[r2SCAN meta-GGA] orthorhombic In₂Au₃Ba₈ (Cmmm): 5p-projected electron count per Ba site in the occupied bands = 6.0, mean energy of the filled barium 5p states measured from the Fermi level = -14.48 eV, 5d-projected electron count per Au site in the occupied bands = 9.9, mean energy of the filled gold 5d states measured from the Fermi level = -4.58 eV, 5s-projected electron count per In site in the occupied bands = 1.7, mean energy of the filled indium 5s states measured from the Fermi level = -4.97 eV
[r²SCAN+rVV10] monoclinic IrKCl₆ (C2/c): absolute local spin moment on Ir including SOC = 0.71 μ_B
[r2SCAN meta-GGA] orthorhombic BiRh₅Mg₆ (Immm): interband contribution to ε2 at 3 eV = 7.9, interband contribution to ε2 at 5 eV = 5.7
[r2SCAN meta-GGA] rhombohedral Ag₃Y₃SbS₈ (R3̄m): volume-normalized absorption cross section of a small nanosphere in water (400–700 nm) = 2.7 μm²/μm³, volume-normalized absorption cross section of a small nanosphere in water (700–1350 nm) = 1.1 μm²/μm³
[HSE06 hybrid DFT] monoclinic Fr₃GeS₃ (C2/m): calculated smallest valence-to-conduction band separation at the same k-point = 3.06 eV, calculated fundamental gap including spin–orbit effects = 2.85 eV, calculated direct band gap with SOC = 3.04 eV
[r2SCAN meta-GGA] ScTi5In2 (Amm2): Sc 3d contribution to N(EF) in states per eV per Sc atom = 0.66, Ti 3d contribution to N(EF) in states per eV per Ti atom = 0.70, In 5s contribution to N(EF) in states per eV per In atom = 0.006, In 5p contribution to N(EF) in states per eV per In atom = 0.15
[r²SCAN+U+rVV10 shifted to the HSE06 gap] trigonal MnTlAsI₆ (P312): RI (long-wavelength limit) = 2.54, ε_inf = 6.47, refractive index at 589 nm = 2.88, birefringence Δn at long wavelengths = 0.024, Δn(589 nm) = 0.052, direct absorption onset at α = 1 μm⁻¹ = 2.57 eV
[r2SCAN meta-GGA] Fe2Rh3Pd3 (Pmmm): 3d-projected electron count per Fe site in the occupied bands = 6.4, mean energy of the filled iron 3d states measured from the Fermi level = -3.67 eV, 4d-projected electron count per Rh site in the occupied bands = 8.3, mean energy of the filled rhodium 4d states measured from the Fermi level = -2.50 eV, 4d-projected electron count per Pd site in the occupied bands = 9.2, mean energy of the filled palladium 4d states measured from the Fermi level = -3.34 eV
[r²SCAN+U] CsU(PO4)2 (C2/m): me* (DOS) = 6.8 m_0, CB effective density of states at 300 K = 4.4e+20 per cm³, energy distance to the next-lowest conduction band with the same spin orientation = 0.07 eV, separation between the spin-up and spin-down conduction band minima = 0.21 eV, valence-band density-of-states effective mass = 28 m_0, effective density of states at the valence band edge at 300 K = 3.7e+21 per cm³
[r2SCAN meta-GGA] Ca2Ir3Si5 (C2/c): reflectance at 450 nm = 38 %, reflectance at 550 nm = 42 %, reflectance at 633 nm = 48 %, reflectance at 650 nm = 48 %
[r²SCAN+rVV10] rhombohedral AcCsS₂ (R3̄m): G = 20.7 GPa, tensile modulus = 52.6 GPa, Poisson's coefficient ν = 0.27, theoretical density = 5.09 g cm⁻³, hydrostatic bulk modulus = 38.4 GPa, universal anisotropy index (5G_V/GR + KV/KR − 6) = 0.66
[r²SCAN+rVV10] rhombohedral YLaGeSe (R3m) (remark: metallic, and in good metals electrons carry most of the heat): K/G = 1.66, P-wave velocity VP = 4.57 km/s, S-wave velocity VS = 2.64 km/s, average speed of sound = 2.93 km/s, θ_Debye = 290 K, lower limit of lattice thermal conductivity = 0.61 W/(m K)
[r2SCAN meta-GGA] orthorhombic Cd₂CuNaF₈ (Cmmm): 3d-projected electron count per Cu site in the occupied bands = 8.7, occupied Cu 3d band center relative to the valence band maximum = -3.20 eV, 4d-projected electron count per Cd site in the occupied bands = 9.9, occupied Cd 4d band center relative to the valence band maximum = -4.79 eV, 2p-projected electron count per F site in the occupied bands = 5.7, occupied F 2p band center relative to the valence band maximum = -1.85 eV
[r2SCAN meta-GGA] orthorhombic Zn₅IrZr₆ (Cmmm): avg. Bader charge (Zr) = 1.25 e, avg. Bader charge (Ir) = -2.38 e, avg. Bader charge (Zn) = -1.02 e
[r²SCAN+rVV10] C15H18O5S2 (Cc): hole mass 2° off the a-axis = 8.4 m_0
[r2SCAN meta-GGA] hexagonal NiHfP (P6̄m2): unscreened plasma frequency = 4.66 eV, r.m.s. Fermi speed = 4.69 ×10⁵ m/s, ρλ = 11.3 ×10⁻¹⁶ Ω m², lowest plasma frequency ωp = 4.58 eV, maximum plasma energy ħω_p = 4.82 eV, figure of merit ρλ along the optimal transport axis = 9.85 ×10⁻¹⁶ Ω m²
[r²SCAN+U] NaTlUF6 (P-31c): 5f-projected electron count per U site in the occupied bands = 2.7, occupied U 5f band center relative to the valence band maximum = -1.33 eV, 2p-projected electron count per F site in the occupied bands = 5.5, occupied F 2p band center relative to the valence band maximum = -4.99 eV
[r²SCAN+rVV10] Na3Bi2NpTe6 (C2/m): conduction-band effective mass along a = 0.64 m_0, electron effective mass along b = 0.65 m_0, effective electron mass along c* = 4.2 m_0
[r²SCAN+U] CuUF6 (P-1): 2p-projected electron count per F site in the occupied bands = 5.5, occupied F 2p band center relative to the valence band maximum = -5.27 eV
[r2SCAN meta-GGA] monoclinic ThBaNa₂F₈ (C2): average Bader volume per Na atom = 8.7 Å^3, average Bader volume per Ba atom = 23.5 Å^3, average Bader volume per Th atom = 17.0 Å^3, average Bader volume per F atom = 16.8 Å^3
[r²SCAN+U] triclinic Fe₇O₂F₁₄ (P1̄): depth of the other spin channel's band edge below the valence band maximum = 0.81 eV, opposite-spin CBM relative to the overall CBM = 0.24 eV
[r²SCAN+U] monoclinic CrH₂P₃O₁₀ (P2₁/c): 3d-projected electron count per Cr site in the occupied bands = 4.0, occupied Cr 3d band center relative to the valence band maximum = -2.16 eV, 1s-projected electron count per H site in the occupied bands = 0.4, occupied H 1s band center relative to the valence band maximum = -8.35 eV, 3p-projected electron count per P site in the occupied bands = 1.1, occupied P 3p band center relative to the valence band maximum = -6.55 eV
[r2SCAN meta-GGA] tetragonal RuLaPF (P4/nmm): average Bader volume per La atom = 19.9 Å^3, average Bader volume per Ru atom = 16.1 Å^3, average Bader volume per P atom = 19.3 Å^3, average Bader volume per F atom = 13.1 Å^3
[r²SCAN+rVV10] CsCaInCl6 (P312): energy separation between the two highest valence bands = 0.00 eV
[r2SCAN meta-GGA] orthorhombic BiMg₂H (Pnma): 6s-projected electron count per Bi site in the occupied bands = 1.9, occupied Bi 6s band center relative to the valence band maximum = -10.64 eV, 6p-projected electron count per Bi site in the occupied bands = 4.9, occupied Bi 6p band center relative to the valence band maximum = -2.01 eV, 1s-projected electron count per H site in the occupied bands = 1.7, occupied H 1s band center relative to the valence band maximum = -5.03 eV
[r2SCAN meta-GGA] monoclinic PtY₆P₂Se₃ (C2/m): Y 4d contribution to N(EF) in states per eV per Y atom = 0.71, Pt 5d contribution to N(EF) in states per eV per Pt atom = 0.10, P 3p contribution to N(EF) in states per eV per P atom = 0.072, Se 4p contribution to N(EF) in states per eV per Se atom = 0.084
[r²SCAN+rVV10] LiAuI4 (P21/c): first-order pressure coefficient of the electronic gap = -97.5 meV/GPa, calculated band gap volume deformation potential = 1.66 eV, calculated change in the smallest direct energy gap per unit volumetric strain = 1.20 eV, hydrostatic bulk modulus = 17.0 GPa
[r2SCAN meta-GGA] trigonal Al₂Rh₃Mg (P3̄m1): unscreened plasma frequency = 5.06 eV, r.m.s. Fermi speed = 8.14 ×10⁵ m/s, ρλ = 16.4 ×10⁻¹⁶ Ω m², lowest plasma frequency ωp = 4.49 eV, maximum plasma energy ħω_p = 5.33 eV, figure of merit ρλ along the optimal transport axis = 15.2 ×10⁻¹⁶ Ω m²
[r2SCAN meta-GGA] ScPtP (P21/m): bare intraband plasma frequency ħω_p = 1.86 eV, lowest unscreened intraband plasma energy over electric-field directions = 1.42 eV, lowest plasmon energy ħω_pl = 19.35 eV, solar absorptance of an opaque sample = 53 %, visible transmittance T_vis at a film thickness of 10 nm = 21 %, width of the hyperbolic region = 0.00 eV
[r²SCAN+rVV10] Bi2Cu2ScO4Se2 (I4/mmm): atomic volume = 15.8 Å³/atom
[r2SCAN meta-GGA] tetragonal ordered Ni₃In₀.₂Al₀.₈ (P4/mmm): Ni–Al nearest-neighbor distance = 2.48 Å, shortest Ni–Ni distance = 2.48 Å, Ni–In nearest-neighbor distance = 2.52 Å
[r²SCAN+rVV10] monoclinic YI₂Cl (C2/m): formation energy relative to the convex hull = 26 meV per atom, cohesive energy = 4.10 eV per atom, theoretical density = 3.93 g cm⁻³, ΔEf with SOC = -1.945 eV per atom